Computed values

When orthorhombic Ge4HfTa4Ti2Zr (space group Amm2) is calculated with HSE06 (remark: doubtful: the cell and its end members may not have kept one structure), the mixing enthalpy with respect to I4mm HfTiTa2Ge2 and I4mm ZrTiTa2Ge2 is 0.062 meV/atom.